Relaxed structures from a DFT study of these cases:
- interstitial H in TiTaN2 (I41/amd)
- a neutral N vacancy in TiTaN2 (I41/amd)
- H trapped at a vacancy of N in TiTaN2 (I41/amd)
- a neutral Ta vacancy in TiTaN2 (I41/amd); reconstructed, with one Ti atom moved from its own site to a site of Ta
- H trapped at a vacancy of Ta in TiTaN2 (I41/amd)
- a neutral Ti vacancy in TiTaN2 (I41/amd)
- H trapped at a vacancy of Ti in TiTaN2 (I41/amd)
- H migration by the interstitial mechanism in TiTaN2 (I41/amd)

They can include metastable forms, forms that only their symmetry keeps from distorting, and reference structures, such as a clean host or a free molecule. Many lattices were held, and may come from another functional. Learned potentials proposed many of the starting structures, and made any amorphous part.

A supercell (1 H, 64 N, 31 Ta and 32 Ti atoms), relaxed in r2SCAN:
128
Lattice="-8.6537 -8.6537 0 8.6537 -8.6537 0 0 -8.6537 8.6664" pbc="T T T"
Ti -0.03 -17.202 0.012
Ta -2.146 -15.143 0.004
Ta 2.153 -15.139 0.007
Ta -6.4 -10.836 0.039
N -4.276 -10.81 0.04
N 4.291 -10.822 0.026
Ti 6.395 -10.828 0.035
Ti -4.327 -8.614 0.003
N -0.004 -6.55 0.019
N -4.337 -6.461 0.026
Ta -2.17 -6.5 0.009
Ta 2.162 -6.495 0.025
N 4.337 -6.516 0.013
Ti -0.028 -4.398 0.036
Ti 4.303 -4.351 0.025
N 0.005 -15.075 0.05
N -0.024 -10.847 0.12
N 0.023 -2.157 0.053
H -0.131 -2.121 1.069
N -0.007 -17.282 2.138
N -4.359 -12.972 2.126
Ta 2.172 -13.026 2.137
Ti 4.306 -10.817 2.125
N -4.364 -8.669 2.125
N -0.006 -8.681 2.138
Ta 2.173 -8.625 2.145
N -0.005 -4.372 2.141
Ta 2.1 -17.361 2.18
N -2.161 -15.191 2.186
N 2.157 -15.192 2.205
Ti -4.339 -15.129 2.176
Ti 0.002 -15.109 2.173
Ta -2.179 -13.016 2.182
N 4.344 -12.979 2.179
Ta -6.54 -12.909 2.176
N -0.004 -12.943 2.174
Ta 6.523 -12.885 2.166
N -6.478 -10.809 2.173
Ti -4.287 -10.824 2.209
N -2.141 -10.825 2.195
Ti -0.003 -10.779 2.231
N 2.144 -10.825 2.197
N 6.483 -10.813 2.151
N 4.346 -8.654 2.173
Ta 6.534 -8.739 2.161
Ta -2.184 -8.634 2.187
Ti 0.012 -6.557 2.189
Ti -4.327 -6.505 2.174
N -2.15 -6.446 2.183
N 2.155 -6.441 2.205
Ti -6.559 -10.821 4.24
Ta -0.001 -21.536 4.284
Ta 0.001 -17.413 4.298
N -2.183 -17.292 4.349
N 0.002 -15.22 4.291
N 4.314 -15.162 4.3
N -4.324 -15.127 4.313
Ti -2.161 -15.077 4.321
Ti 2.161 -15.076 4.345
Ta -4.282 -12.978 4.302
N 2.131 -12.938 4.322
N -4.377 -10.819 4.334
Ti -2.209 -10.807 4.347
N -0.003 -10.824 4.338
N 4.369 -10.816 4.282
Ti 6.551 -10.824 4.26
Ta -4.271 -8.661 4.312
N 2.129 -8.697 4.338
Ta -0.008 -8.595 4.346
Ti -2.182 -6.556 4.311
Ti 2.172 -6.561 4.32
N -0.003 -6.424 4.327
N -0.001 -19.474 4.351
Ta -4.375 -17.282 4.395
N 2.182 -17.294 4.368
N -6.477 -12.999 4.37
Ta -0.015 -13.047 4.388
Ta 4.289 -13.004 4.407
N 6.473 -13.003 4.351
N -2.145 -12.933 4.386
Ti 2.206 -10.816 4.386
N -2.133 -8.69 4.394
N 2.187 -19.481 6.431
N -0.024 -21.654 6.483
N -2.151 -19.474 6.453
Ta 4.351 -19.468 6.526
Ti -6.438 -17.28 6.471
Ti -2.195 -17.289 6.51
N -0.023 -17.272 6.486
Ti 2.143 -17.333 6.542
N 4.319 -17.277 6.505
Ti 6.493 -17.309 6.535
Ta -4.331 -15.204 6.495
N 2.155 -15.168 6.493
N 6.481 -15.153 6.468
N -6.5 -15.121 6.471
N -2.174 -15.138 6.474
Ta -0.014 -15.078 6.468
Ta 4.325 -15.083 6.475
N -4.327 -13.006 6.5
Ti -2.144 -12.983 6.525
Ti 2.21 -12.998 6.453
Ti 6.453 -13.002 6.504
N -2.174 -10.818 6.528
Ta -0.064 -10.819 6.451
N 2.121 -10.814 6.529
Ta 4.313 -10.829 6.481
N 0.025 -8.695 6.543
Ta -0.014 -6.543 6.522
Ti 2.147 -21.627 6.558
Ta 0.028 -19.464 6.582
N -4.317 -17.353 6.571
N 0.032 -12.936 6.577
N 4.331 -12.949 6.59
Ti 0.021 -21.608 8.633
Ti 0.023 -17.386 8.622
N -6.504 -17.318 8.643
N 2.187 -17.303 8.647
N 2.14 -12.988 8.635
N -2.164 -21.624 8.655
N 2.191 -21.618 8.651
Ta -2.15 -19.46 8.655
Ta 2.11 -19.453 8.651
N -2.152 -17.312 8.659
Ti 4.354 -17.344 8.653
N 6.489 -17.336 8.654
Ti -4.289 -12.955 8.654
N -2.159 -12.964 8.655

A supercell (1 H, 64 N, 31 Ta and 32 Ti atoms), relaxed in r2SCAN:
128
Lattice="-8.6537 -8.6537 0 8.6537 -8.6537 0 0 -8.6537 8.6664" pbc="T T T"
N -0.009 -15.116 0.014
Ta -2.121 -15.027 0.034
N -4.361 -10.81 0.013
Ta -2.165 -10.807 0.028
N 0.027 -10.792 0.018
Ta 2.214 -10.847 0.031
N 4.41 -10.806 0.021
Ti -4.231 -8.634 0.031
Ti 0.014 -8.633 0.009
N 6.559 -8.627 0.018
Ta -2.193 -6.563 0.023
N -4.38 -6.457 0.018
N -0.004 -6.51 0.009
N 4.36 -6.543 0
Ti 4.33 -4.361 0.03
Ti -2.116 -2.243 0.007
N -0.034 -2.21 0.004
Ta 2.082 -2.089 0.001
Ta 2.18 -6.415 0.061
N -0.003 -17.31 2.135
Ta 2.06 -17.301 2.124
Ti 0 -15.192 2.099
N -4.318 -12.96 2.144
Ta -2.145 -13.017 2.125
Ta 6.491 -12.93 2.15
Ti 4.277 -10.829 2.126
N -0.005 -8.651 2.131
Ta -2.203 -8.62 2.091
N 4.382 -8.643 2.134
Ta 2.161 -4.405 2.134
Ti 0.01 -2.115 2.07
N -2.192 -15.186 2.202
N 2.174 -15.117 2.185
N 0.013 -12.995 2.152
N 4.333 -13 2.157
Ta 2.172 -12.92 2.17
N -6.475 -10.843 2.185
Ti -4.276 -10.825 2.189
N -2.152 -10.818 2.212
Ti -0.034 -10.809 2.202
N 2.12 -10.8 2.199
N 6.477 -10.81 2.163
N -4.391 -8.666 2.155
Ta 2.193 -8.697 2.182
N 2.143 -6.568 2.216
Ti -4.27 -6.513 2.155
N -2.124 -6.452 2.206
Ti 0.024 -6.485 2.201
Ti 4.261 -6.446 2.176
N -0.001 -4.303 2.156
Ta -2.074 -17.353 2.253
N 0.005 -19.426 4.25
N 0.029 -15.188 4.246
N 2.171 -17.31 4.32
N 4.3 -15.173 4.266
Ti 6.438 -15.161 4.346
N -4.307 -15.129 4.315
Ti -2.123 -15.118 4.338
N -6.485 -12.995 4.34
N -2.171 -12.965 4.349
N 6.494 -12.998 4.344
Ta -4.324 -12.945 4.317
N 0 -10.857 4.337
N 4.35 -10.85 4.278
N -4.349 -10.799 4.328
Ti 2.199 -10.805 4.303
Ti 6.509 -10.834 4.32
Ta -4.28 -8.658 4.344
N -2.123 -8.652 4.293
Ta 0.026 -8.663 4.328
Ta 4.273 -8.663 4.332
N -0.013 -6.46 4.337
Ti 2.176 -6.48 4.3
Ta 0.009 -21.558 4.4
Ti 2.146 -19.492 4.372
N -2.205 -17.303 4.41
Ta -0.027 -17.306 4.356
Ti 2.171 -15.13 4.378
Ta -0.016 -13.058 4.384
N 2.156 -12.965 4.356
Ta 4.324 -13.03 4.377
Ti -2.187 -10.8 4.356
N 2.147 -8.641 4.403
Ta -0.01 -15.11 6.444
Ti -2.152 -8.692 6.426
Ti 2.165 -21.563 6.489
N -2.154 -19.465 6.485
Ta -0.018 -19.522 6.46
Ta 4.303 -19.494 6.525
Ta -4.296 -19.427 6.467
N 2.138 -19.44 6.51
N -4.376 -17.321 6.545
Ti -2.181 -17.277 6.506
N 0.013 -17.315 6.544
Ti 2.204 -17.333 6.455
N 4.357 -17.289 6.535
Ta -4.277 -15.212 6.494
N 2.139 -15.193 6.53
N 6.479 -15.162 6.503
N -6.472 -15.122 6.467
N -2.141 -15.112 6.485
Ta 4.289 -15.084 6.451
N -4.331 -13.026 6.512
Ti 2.184 -13.047 6.489
Ti 6.481 -13.001 6.476
Ti -2.176 -12.936 6.537
N 0.002 -12.926 6.543
N -2.17 -10.818 6.511
N 2.174 -10.831 6.469
Ta 0.005 -10.714 6.533
Ta 0.009 -6.592 6.519
N 0 -21.702 6.556
N 4.331 -12.924 6.56
N -0.035 -8.652 6.557
Ti 2.072 -8.647 6.578
N 2.149 -21.688 8.643
N -2.176 -21.558 8.604
Ti -0.031 -21.604 8.644
H 7.578 -17.374 8.57
N -2.094 -17.349 8.59
N 2.161 -17.288 8.648
Ti 0.005 -13.026 8.642
N 2.165 -12.901 8.618
Ti 4.323 -21.557 8.655
Ti 4.257 -17.382 8.661
N -6.432 -17.312 8.656
Ta -6.571 -15.225 8.663
N -2.166 -13.024 8.655

A supercell (1 H, 64 N, 32 Ta and 31 Ti atoms), relaxed in r2SCAN:
128
Lattice="-8.6537 -8.6537 0 8.6537 -8.6537 0 0 -8.6537 8.6664" pbc="T T T"
N -0.009 -15.037 0.021
Ti 4.319 -12.982 0.018
Ta 2.143 -10.904 0.049
N -4.406 -10.846 0.049
N 4.337 -10.794 0.004
Ti -4.241 -8.724 0.029
Ti -0.002 -8.65 0.003
Ti 4.238 -8.592 0.037
N -4.335 -6.518 0.008
N 4.4 -6.455 0.043
Ta -2.14 -6.408 0.042
N 0.005 -2.273 0.02
N -0.051 -10.757 0.056
N 0.05 -6.549 0.06
H 0.001 -17.306 0.391
N 0 -17.308 1.416
N 4.329 -12.977 2.145
Ta 2.14 -12.913 2.145
N 0.001 -8.653 2.144
N 4.422 -8.68 2.146
Ti -0.005 -19.291 2.168
Ta -1.986 -17.302 2.165
Ta 1.987 -17.316 2.164
Ti 0.004 -15.324 2.168
N -2.164 -15.124 2.176
N 2.17 -15.124 2.177
Ti 4.367 -15.114 2.192
N -4.33 -12.987 2.152
N -0.018 -13.038 2.158
Ta -2.175 -12.926 2.176
N -6.491 -10.838 2.174
Ti -4.281 -10.796 2.173
N -2.104 -10.821 2.184
Ti 0.065 -10.837 2.168
Ti 4.279 -10.84 2.189
N 6.481 -10.839 2.174
N 2.17 -10.733 2.212
Ta -2.205 -8.721 2.176
N -4.416 -8.633 2.15
Ta 2.209 -8.583 2.175
N -2.177 -6.575 2.207
Ti -0.07 -6.471 2.17
N 2.101 -6.481 2.179
Ti 4.281 -6.526 2.181
Ta -2.137 -4.397 2.153
Ta 2.169 -4.377 2.18
N 0.016 -4.269 2.154
Ti -2.149 -19.462 4.33
N 0.015 -19.489 4.349
Ti 2.18 -19.454 4.338
Ta 0 -17.308 4.264
Ti -2.184 -15.168 4.337
N 4.325 -15.171 4.328
Ti -6.44 -15.138 4.317
N -4.312 -15.119 4.285
Ti 2.158 -15.149 4.337
Ti 6.494 -15.088 4.309
Ta 4.323 -12.987 4.33
Ti 2.158 -10.867 4.311
N -4.346 -10.834 4.276
Ti -2.217 -10.828 4.324
N -0.025 -10.818 4.314
N 4.332 -10.798 4.334
Ta -4.278 -8.691 4.312
Ta -0.002 -8.656 4.341
Ta 4.272 -8.618 4.302
N 0.021 -6.493 4.316
N -2.199 -17.314 4.373
N 2.195 -17.303 4.373
N -0.013 -15.127 4.351
N -6.505 -12.97 4.367
Ta -4.325 -12.972 4.369
N -2.149 -12.997 4.365
Ta 0.029 -12.972 4.36
N 2.177 -13.001 4.355
N 6.47 -12.954 4.36
Ta 8.621 -12.991 4.359
N 2.135 -8.673 4.382
N -2.14 -8.635 4.381
N -0.006 -21.686 6.523
Ti -2.175 -21.571 6.516
Ti 2.164 -21.585 6.506
Ta -4.267 -19.467 6.526
N -2.107 -19.462 6.466
Ta 0.038 -19.502 6.549
N 2.156 -19.422 6.507
Ti -2.188 -17.358 6.515
N -4.363 -17.301 6.522
N 0 -17.309 6.49
Ti 2.19 -17.251 6.517
N 4.36 -17.316 6.53
N -2.16 -15.195 6.502
N 2.102 -15.15 6.466
N -6.47 -15.138 6.47
Ta -4.284 -15.134 6.465
Ta 4.265 -15.148 6.513
N 6.471 -15.116 6.465
Ti -2.167 -13.036 6.506
Ti 2.175 -13.046 6.516
N 4.327 -12.981 6.518
N 0.004 -12.931 6.523
Ta -4.374 -10.83 6.458
N -2.186 -10.829 6.471
N 2.182 -10.849 6.464
Ta -0.006 -10.716 6.526
Ta 0.005 -6.59 6.529
Ti 6.56 -17.296 6.564
Ta -0.043 -15.117 6.552
N -4.328 -12.982 6.554
N -0.002 -8.652 6.575
Ti 2.09 -8.669 6.566
N 2.187 -21.717 8.632
Ti 0.061 -21.549 8.641
Ta 6.547 -15.227 8.642
Ti -0.062 -13.071 8.638
Ti 4.333 -12.968 8.644
N -2.193 -12.901 8.637
Ta -2.091 -10.757 8.65
Ta 2.098 -10.737 8.639
N -2.137 -21.66 8.659
Ta -2.232 -19.466 8.657
N 2.11 -17.361 8.652
N -6.393 -17.295 8.661
N -2.114 -17.26 8.652
N 6.393 -17.32 8.661
Ta -6.562 -15.203 8.651
Ta 2.23 -15.156 8.652
N 2.141 -12.96 8.66

A supercell (1 H, 64 N, 32 Ta and 31 Ti atoms), relaxed in r2SCAN:
128
Lattice="-8.6537 -8.6537 0 8.6537 -8.6537 0 0 -8.6537 8.6664" pbc="T T T"
N -0.011 -15.112 0.008
Ta -2.116 -15.031 0.03
Ti 4.337 -12.927 0.011
N -4.381 -10.831 0.019
Ta -2.185 -10.757 0.013
N 0.008 -10.795 0.01
Ti -4.231 -8.654 0.015
Ti 0.035 -8.653 0.002
Ti 4.22 -8.652 0.025
N 6.596 -8.653 0.017
Ta -2.185 -6.551 0.014
N -4.381 -6.477 0.019
N 0.008 -6.511 0.01
Ti 4.337 -4.379 0.011
Ta -2.116 -2.277 0.029
N -0.011 -2.195 0.008
Ta 2.191 -10.871 0.066
Ta 2.192 -6.437 0.067
N 0.014 -17.308 2.126
Ta 2.07 -17.308 2.127
Ti 0.002 -15.19 2.102
Ta -2.152 -13.027 2.127
Ta 2.167 -12.901 2.143
Ti -4.272 -10.821 2.147
Ta -2.206 -8.653 2.086
N -0.009 -8.654 2.143
N 4.393 -8.654 2.131
Ti -4.272 -6.488 2.147
Ta 2.167 -4.405 2.14
Ta -2.152 -4.279 2.13
Ti 0.002 -2.118 2.102
N -2.198 -15.177 2.2
N 2.175 -15.113 2.177
N -4.319 -12.97 2.157
N 0.007 -13.003 2.151
N 4.335 -12.991 2.154
N -6.479 -10.847 2.177
N -2.132 -10.839 2.203
Ti 0.009 -10.831 2.191
N 2.125 -10.763 2.226
Ti 4.248 -10.832 2.164
N 6.455 -10.783 2.199
N -4.388 -8.654 2.153
Ta 2.186 -8.654 2.156
N -2.132 -6.467 2.203
Ti 0.008 -6.477 2.191
N 2.125 -6.545 2.227
Ti 4.249 -6.476 2.162
N 0.007 -4.305 2.151
Ta -2.053 -17.307 2.26
Ti -2.126 -19.497 4.325
N 0.033 -19.424 4.254
Ta -0.038 -17.306 4.345
N 2.165 -17.308 4.318
N 0.032 -15.188 4.253
N 4.307 -15.177 4.257
N -4.307 -15.115 4.314
Ti -2.126 -15.121 4.326
N -6.493 -12.996 4.338
N -2.167 -12.965 4.336
N 2.16 -12.966 4.341
N 6.486 -12.998 4.338
N -0.014 -10.854 4.325
N -4.347 -10.781 4.257
Ti 2.178 -10.824 4.309
N 4.347 -10.847 4.315
N -2.125 -8.654 4.278
Ta 4.275 -8.655 4.309
N -0.012 -6.453 4.325
Ti 2.179 -6.484 4.311
Ta -0.01 -21.556 4.389
Ti 2.181 -19.488 4.376
N -2.213 -17.309 4.415
Ti 6.443 -15.16 4.357
Ti 2.18 -15.129 4.375
Ta -0.009 -13.058 4.389
Ta 4.329 -13.038 4.351
Ta -4.323 -12.922 4.356
Ti -2.214 -10.802 4.358
Ta -4.28 -8.651 4.353
Ta 0.024 -8.653 4.356
N 2.15 -8.654 4.383
Ti 2.202 -17.305 6.444
Ta 4.284 -15.105 6.439
Ta -4.369 -10.859 6.439
Ti -2.135 -8.654 6.402
N 0.005 -21.702 6.545
Ti 2.177 -21.562 6.483
N -2.141 -19.48 6.471
Ta -0.01 -19.517 6.452
Ta -4.276 -19.415 6.502
N 2.136 -19.428 6.533
N -4.388 -17.307 6.527
Ti -2.196 -17.307 6.511
N 0.006 -17.308 6.532
N 4.362 -17.309 6.55
Ta -4.275 -15.199 6.501
N 2.136 -15.185 6.533
N 6.478 -15.151 6.504
N -6.473 -15.127 6.467
N -2.14 -15.134 6.472
Ta -0.009 -15.1 6.452
Ti 2.174 -13.052 6.485
N -4.327 -13.034 6.54
Ti -2.174 -12.954 6.494
Ti 6.486 -13.005 6.495
N 0.002 -12.914 6.544
N 4.328 -12.929 6.536
N -2.175 -10.809 6.505
N 2.182 -10.834 6.467
Ta 0.009 -10.702 6.503
Ta 0.008 -6.606 6.502
N -0.034 -8.654 6.588
Ti 2.063 -8.654 6.568
N 2.16 -21.7 8.623
Ti -0.017 -21.6 8.639
N -2.168 -21.543 8.615
N -2.079 -17.308 8.588
N 2.152 -17.308 8.627
H 7.618 -17.308 8.565
N -2.167 -13.073 8.617
Ti -0.015 -13.014 8.639
N 2.161 -12.915 8.623
Ta 2.072 -23.877 8.661
N 4.368 -19.432 8.655
N -6.427 -17.308 8.653
N 4.369 -15.181 8.655
Ta 2.072 -10.738 8.661

A supercell (1 H, 64 N, 32 Ta and 31 Ti atoms), relaxed in r2SCAN:
128
Lattice="-8.6537 -8.6537 0 8.6537 -8.6537 0 0 -8.6537 8.6664" pbc="T T T"
N 0.005 -15.033 0.012
Ta -2.132 -10.86 0.038
N -4.3 -10.85 0.025
N 0.018 -10.771 0.004
N 4.341 -10.806 0.004
Ti -4.383 -8.655 0
Ti -0.006 -8.654 0.014
Ti 4.33 -8.654 0.013
N -4.301 -6.459 0.025
N 4.34 -6.502 0.001
Ta -2.134 -6.446 0.044
Ti 4.31 -4.362 0.002
N 0.005 -2.276 0.01
Ta 2.166 -10.858 0.051
Ta 2.165 -6.446 0.06
Ta -6.504 -8.653 2.008
Ta -2.097 -17.307 2.111
Ti -0.024 -15.218 2.089
Ta -2.165 -12.906 2.144
Ta 2.171 -12.923 2.123
Ti -4.294 -10.848 2.134
Ti 8.631 -10.75 2.091
N 0.027 -8.65 2.076
N 4.374 -8.652 2.112
Ti -4.291 -6.463 2.133
Ta -2.166 -4.404 2.139
Ta 2.171 -4.389 2.116
N -2.18 -15.112 2.182
N 2.168 -15.121 2.176
N -4.327 -12.999 2.16
N 0.002 -13 2.157
N 4.327 -12.961 2.157
N -6.485 -10.842 2.177
N -2.141 -10.767 2.215
Ti 0.002 -10.8 2.19
N 2.142 -10.784 2.21
Ti 4.286 -10.806 2.194
N 6.474 -10.849 2.182
N -4.314 -8.655 2.168
Ta -2.157 -8.657 2.182
Ta 2.208 -8.662 2.181
N -2.139 -6.545 2.22
Ti 0.004 -6.501 2.184
N 2.142 -6.535 2.217
Ti 4.284 -6.498 2.189
N 0.001 -4.306 2.162
N 0.013 -17.31 2.251
N 0.021 -19.433 4.243
N 0.024 -15.175 4.234
Ta 0.012 -8.659 4.245
N -2.184 -17.309 4.306
N 2.173 -17.309 4.283
N 4.299 -15.193 4.257
N -4.304 -15.111 4.332
Ti 6.439 -15.099 4.321
N -6.489 -13.003 4.343
N -2.162 -13.005 4.346
N 2.166 -12.96 4.346
N 6.494 -12.96 4.344
Ti -2.211 -10.863 4.316
N 4.348 -10.856 4.333
N -4.35 -10.764 4.261
N -0.012 -10.845 4.34
Ti 2.187 -10.799 4.298
Ta 4.283 -8.657 4.285
N -0.013 -6.469 4.338
Ti 2.186 -6.505 4.3
Ta -0.004 -21.572 4.391
Ti -2.127 -19.462 4.367
Ti 2.167 -19.484 4.371
Ta -0.006 -17.3 4.424
Ta 4.342 -17.303 4.365
Ti -2.12 -15.157 4.367
Ti 2.164 -15.137 4.372
Ta 4.337 -13.064 4.362
Ta -0.006 -13.043 4.387
Ta -4.32 -12.9 4.365
N -2.147 -8.654 4.384
N 2.146 -8.652 4.427
Ta 0.003 -19.521 6.443
Ta 0.004 -15.104 6.436
Ta 4.318 -15.093 6.444
Ta -4.336 -10.874 6.447
N 0.009 -8.654 6.423
Ti -2.149 -21.58 6.494
Ti 2.17 -21.574 6.521
Ta -4.343 -19.415 6.523
N -2.17 -19.446 6.513
N 2.161 -19.431 6.521
N -4.292 -17.306 6.485
Ti -2.117 -17.308 6.45
Ti 2.154 -17.304 6.469
N 4.329 -17.311 6.541
Ta -4.343 -15.198 6.523
N -2.168 -15.168 6.516
N 2.162 -15.181 6.527
N -6.51 -15.134 6.461
N 6.476 -15.128 6.464
N -4.322 -13.038 6.536
Ti -2.154 -13.033 6.494
Ti 2.168 -13.043 6.521
N 4.333 -12.926 6.535
N -2.177 -10.833 6.463
N 2.144 -10.828 6.461
Ta -0.028 -10.732 6.534
Ta -0.029 -6.576 6.536
N 0.011 -21.696 6.552
N 0.02 -17.312 6.6
Ti 6.536 -17.308 6.564
N 0.007 -12.926 6.551
Ti -6.496 -17.308 6.674
N -2.17 -21.696 8.631
N 2.166 -21.723 8.629
Ti 0.005 -21.555 8.645
H -8.274 -17.308 8.644
N 6.525 -17.309 8.64
N -2.168 -12.919 8.628
N 2.165 -12.889 8.624
Ti 4.313 -21.6 8.665
Ta 6.529 -19.382 8.659
Ta -6.494 -19.306 8.662
N -7.249 -17.308 8.651
N -2.185 -17.307 8.651
N 2.16 -17.306 8.653
Ta -6.493 -15.309 8.661
N 0.017 -15.191 8.663
Ta 6.528 -15.235 8.659
Ti 0.007 -13.06 8.653
